Computed values

[PBE+D3] CdCl₂ [P4̄m2], 2D sheet, 5-layer-thick film: electron affinity χ = 4.66 eV
[PET-OMAD-S+D3(BJ) (machine-learned potential)] CsRbPdCl₆ [F4̄3m]: formation enthalpy = -1.36 eV/atom